Calculated properties

compound & case & method & remark & result \\
\hline
HI* → H* + I* on CH$_{2}$CHCH$_{2}$-precovered Ru(0001) (2.9 CH$_{2}$CHCH$_{2}$/nm²) & surface cell area 1.02 nm² & RPBE//rev-vdW-DF2 & any barrier to entering the layer is left out & apparent activation energy relative to the gas-phase reactant 0.24 eV \\
surface reaction Mo(C$_{6}$H$_{6}$)$_{2}$_ads → Mo(C$_{6}$H$_{6}$)_ads + C$_{6}$H$_{6}$_ads over Mo(111) & - & r2SCAN+rVV10//rev-vdW-DF2 & the same calculation in rev-vdW-DF2 missed its lab check; the path may rise further; only an estimate, as no saddle converged & intrinsic activation energy of the surface step, from the adsorbed reactant 1.56 eV; apparent activation energy relative to the gas-phase reactant -0.17 eV \\
gas-phase dissociation Sc(OEt)3⁺ → Sc(OEt)2 + OEt⁺ (rearranged) & - & ωB97M-V//ωB97X-D3(BJ) & not checked against measurements & dissociation energy (T = 0 K) 2.40 eV \\
standard-density a-SiO$_{2}$ network prepared by the bond-switch technique & reaction Si-O + HBr → Si-Br + H-O of one molecule with one Si-O bond, single typical site: bond length 1.6 Å, Si under attack with 4 O neighbors, departing O with 2 Si neighbors and a bond angle of 147° & r2SCAN+rVV10 & this method missed its lab check on reaction energies; the glass is a bond-switching model; the attacked bond doesn't fully break & reaction free energy (25 °C, 1 bar of each gas) 2.11 eV; reaction free energy (400 °C, 1 bar of each gas) 2.70 eV; reaction free energy (900 °C, 1 bar of each gas) 3.47 eV \\
one additional Ni atom in an amorphous borosilicate network with four B atoms per 15 Si atoms & charge state 0, averaged over cells & r2SCAN+rVV10 on r2SCAN geometries & not checked against measurements; the glass is a bond-switching model & overall barrier to travel 10 Å from the most stable position 1.17 eV \\
Al$_{2}$O$_{3}$(0001) (α phase, hydroxylated, terminal OH: 5.1 nm⁻², bridging OH: 5.1 nm⁻²) & O atom (bonded to H and C; accepting an H bond from O, donating an H bond to O) of intact adsorbed acetylacetone (enol), adsorbed at an areal density of 0.73/nm² & HSE06 ΔSCF on r2SCAN+rVV10 geometries & a bond of the surface opens & E$_{B}$(O 1s) (adsorbate-free surface E$_{vac}$ = 0, calibrated to one experimental line) 539.47 eV; O 1s binding energy shift relative to the substrate peak 2.98 eV \\
In in place of Cu at the Σ = 5 (310) symmetric tilt grain boundary (tilt axis [001]) in θ-CuAl$_{2}$ & one impurity atom per 0.91 nm² & DFT-r2SCAN & not checked against measurements & Rice-Wang change in work of separation per solute atom, solute at its most stable site on either fracture surface (negative if embrittling) -2.08 eV; areal change in separation energy caused by the solute, for the most favorable site on either fracture surface -0.37 J/m²; E$_{seg}$^FS (substitutional in bulk CuAl$_{2}$ → lowest-energy site on either fracture surface, negative = bound) -2.38 eV \\
elementary step CHCNH* → CHCN* + H* on the Al/Cu-terminated η2-CuAl(001) surface, with cell axes ordered b < c < a & - & rev-vdW-DF2 & - & length of the breaking N-H bond in the transition state 1.47 Å; imaginary frequency of the transition state (magnitude, rigid slab) 1219 cm-1; q$_{Bader}$(ads) at the TS -1.57 e; zero-point vibrational energy correction to the forward reaction barrier -0.19 eV \\
subsurface interstitial O under the Ni-terminated δ-Ni2Si(100) surface & axes b < a < c, 1.9 O atoms/nm², most stable site up to 2.15 Å deep & rev-vdW-DF2 & a whole plane shifted sideways, so it may depend on the slab's size & height of O relative to the top atomic plane of the clean surface -2.16 Å; r(O–nearest Si) 1.77 Å; r(O–nearest Ni) 2.01 Å; net Bader charge of O -1.47 e \\
initially bare rutile SnO2(110), after replacing 4.7 O per nm² by 2 Br each & 1.29 nm² cell & RPBE//r2SCAN+rVV10 & sensitive to the slab's thickness & change in the vacuum level from the unmodified surface, with potentials aligned deep in the slab -0.76 eV \\
2H-MoTe$_{2}$ & $\mathrm{Er_{Mo}}$ defect & G0W0 from r2SCAN + r2SCAN+rVV10 relaxation energies & a charge may not be stable; not converged with the cell's size; not checked against measurements; 4f levels left out & E(-2/-3) - E$_{VBM}$ 1.03 eV \\
gaseous P(NCO)3 & name: tris(isocyanato)phosphine & binary-encounter-Bethe (BEB) theory on G0W0 levels//ωB97X-D3(BJ) & not checked against measurements & 12 eV total electron ionisation (EI) cross-section 0.276 Å²; 15 eV total electron ionisation (EI) cross-section 1.42 Å²; 20 eV total electron ionisation (EI) cross-section 4.20 Å²; 30 eV total electron ionisation (EI) cross-section 9.29 Å²; 50 eV total electron ionisation (EI) cross-section 14.3 Å²; 70 eV total electron ionisation (EI) cross-section 15.9 Å² \\
Ruddlesden-Popper Sr4Ti3O10 with 2 Sn for Ti in 2 formula units & lowest arrangement found, stress-free, space group P21/c, the ideal Ruddlesden-Popper cell's axes a ≤ b & DFT-PBEsol & the same calculation in PBEsol on the r2SCAN+rVV10 structure missed its lab check; the Ruddlesden-Popper cell can't hold tilts that may lower it; functionals give different space groups & electronic contribution to the permittivity along a 5.10; b-axis optical permittivity 5.10; high-frequency dielectric constant along c 4.94 \\
amorphous In-Ga-Zn oxide (In:Ga:Zn = 2:3:1) & Ga atom (bonded to 4 O at 1.84 to 1.94 Å), defect-free, quenched sample 5 & HSE06 on r2SCAN geometries & such values missed their lab check; a learned potential made the glass & ⁷¹Ga quadrupole coupling C_Q (eQV_zz/h) 22.7 MHz \\
Si$_{0.5}$Ge$_{0.5}$(100)(2×1) surface with one chlorine atom bonded to each end of every dimer & C atom (in C2H5; bonded to 2 H and C, and to Ge of the surface) of reacted ZnEt2 (split into C2H5ClZn (with Cl from the slab, on Cl) and C2H5 (on Ge)), adsorbed at an areal density of 0.82/nm² & r2SCAN ΔSCF on r2SCAN+rVV10 geometries & its lab check passed, but had no case like this; one random arrangement of the alloy; other products may be lower & E$_{B}$(C 1s) (adsorbate-free surface E$_{vac}$ = 0, calibrated to one experimental line) 289.48 eV \\
AlH(N(CH3)3) adsorbed on Al-terminated D023-ZrAl3(110) & - & optB88-vdW//rev-vdW-DF2 & the same calculation in rev-vdW-DF2 missed its lab check & formation energy (reference phases: Al(s), CH$_{4}$(g), NH$_{3}$(g), H$_{2}$(g)) 1.41 eV \\